the reaction CH3NCCH2* → CH2CNCH2* + H* on Si-terminated NiSi2(111) by RPBE//rev-vdW-DF2 -> reaction barrier measured from the adsorbed reactant 1.26 eV, saddle-point energy with respect to the gaseous reactant 0.16 eV
amorphous InGaZnO₄, Ga atom (neighbours O at 1.82, 1.85, 1.86 and 1.88 Å; nearest metal Ga at 2.85 Å; 4.36 Å from the defect) at an O vacancy (charge +1; the missing O was bonded to 1 In, 1 Ga and 1 Zn; nearest metals Ga at 1.8 Å, In at 2.1 Å, Zn at 2.7 Å, Zn at 3.0 Å and Ga at 3.4 Å) by HSE06 on r²SCAN geometries (remark: a learned potential made the glass; this form is never the stable one in HSE06) -> site-projected s spin magnetisation (PAW sphere) 0.004 electrons, p-projected spin density integrated over the atomic PAW sphere 0.004 electrons, d spin density integrated over the atom's PAW sphere 0.002 electrons
alpha-cristobalite SiO₂ (101) surface carrying 4.9 × 10¹⁴ NH₂/cm², band of the C-H stretch of CH3 bonded to N (the lower in wavenumber of 2 such; one mode per cell) at the reacting site after the step N-H* + Hf(NEtMe)4 → N-Hf(NEtMe)3* + HNEtMe, 1.6 nm² cell by DFT-PBEsol (remark: such values missed their lab check in r2SCAN+rVV10; one of several forms of this termination; the product may have lower forms) -> harmonic wavenumber 2843 1/cm
Mo(110) (clean surface), reaction Mo(NtBu)2(NMe2)2 → Mo(NtBu)(NMe2)2* + NtBu* (Mo(NtBu)2(NMe2)2 = bis(tert-butylimido)bis(dimethylamido)molybdenum) at a full inhibitor layer of 3-hexyne (bound by hexyne → C6H9* + ½ H2; 3.3 per nm²), less one molecule per cell,, 1.54 nm² cell by rev-vdW-DF2//r²SCAN+rVV10 (remark: not checked against measurements; a higher saddle may lie on the way; from a constrained structure, not a true saddle; the inhibitors move aside, over an unknown barrier) -> ΔETS (vs. separated reactants) 2.53 eV, ΔE‡ (from the adsorbed state) 3.31 eV, ETS(inhibited) − ETS(uninhibited), each at its best site 6.73 eV
gaseous Al(OiPr)3, name: triisopropoxoaluminium by ωB97M-V//ωB97X-D3(BJ) -> O(2p) character of the hole left by vertical ionisation 70 %, C(2p) character of the hole left by vertical ionisation 23 %, r_rms of the orbital vacated on vertical ionisation 2.0 angstrom
atomic F adsorbed on θ-TaN(0001), with a full layer of NH in the places of the next N, coverage 1.12 per nm² by r²SCAN+rVV10 (remark: an idealized termination; at best metastable, as a reacted form is lower in r2SCAN+rVV10; a bond of the surface opens) -> E_def,surf 3.01 eV, interaction energy of the deformed adsorbate and surface -6.51 eV, non-local van der Waals contribution to the adsorption energy 0.02 eV, ΔZPE of adsorption 0.06 eV, ω_max of the adsorbate (harmonic) 546 1/cm
In-Ga-Zn oxide (amorphous, 3:1:1 metal atomic ratio), In atom (bonded to 5 O; to 6 O without the defect; 2.19 Å from the defect) at an O vacancy (charge +2; the missing O was bonded to 3 In; nearest metals In at 2.1 Å, In at 2.2 Å, In at 2.3 Å, In at 3.2 Å and In at 3.3 Å) by LAK on r²SCAN geometries (remark: such values missed their lab check, which had only other elements; a learned potential made the glass) -> C_Q(¹¹⁵In) -248 MHz
amorphous GaZnO_x (Ga/Zn = 5/1), O atom (neighbours Ga at 1.85 Å (which has 4 O), Ga at 1.90 Å (4 O), Zn at 2.16 Å (4 O), Ga at 2.17 Å (4 O); 2.48 Å from the defect) at an O vacancy holding one H (charge 0; as H on metal; the missing O was bonded to 2 Ga and 1 Zn; nearest metals Ga at 1.8 Å, Zn at 2.0 Å, Ga at 2.2 Å, Ga at 2.6 Å and Ga at 2.8 Å) by DFT-r2SCAN (remark: not checked against measurements; a learned potential made the glass; this form is never the stable one in HSE06) -> ¹⁷O isotropic hfcc -61.5 MHz, ¹⁷O hyperfine principal value (smallest in magnitude) -55.2 MHz, intermediate-magnitude principal value of the ¹⁷O hyperfine tensor -55.4 MHz, ¹⁷O hyperfine principal value (largest in magnitude) -73.8 MHz